Crystal & System & Method & Remark & Result \\
\hline
α-cristobalite SiO2(101) surface with 4.9 single silanols/nm² & etch step (*O)3SiF + HF(g) + H2O(g) → (*O)2SiF2 + *OH + H2O(g) (HF breaking the Si-O back bond, with H2O as the proton's relay; biaxially strained by -4%), 1.50 nm² cell & HSE06-D3(BJ)//r2SCAN+rVV10 & not checked against measurements & pre-reaction coadsorption energy of the two molecules (negative values indicate binding) -1.22 eV; energy of reaction for infinitely separated reactants and products 0.31 eV; net energy change from separated reactants to separated products at the best site located -0.37 eV; reaction energy ΔEr (free reactants to adsorbed products, desorption excluded) -0.04 eV \\
amorphous Si3N4 with 4.3 NH2 and 4.3 NH per nm² & etch step (*N)2(*NH)SiF + HF(g) + H2O(g) → (*N)(*NH)SiF2 + *NH + H2O(g) (HF breaking the Si-N back bond (to *N), with H2O as the proton's relay), at the Si that starts bonded to F at 1.61, N at 1.70, N at 1.78 and N at 1.82 Å, whose 1.78 Å bond breaks, 1.16 nm² cell & RPBE//r2SCAN+rVV10 & not checked against measurements; one patch of a glass that a learned potential made; one site of one small amorphous model; the surface is metastable, as it has a lower form & pre-reaction coadsorption energy of the two molecules (negative values indicate binding) -0.93 eV \\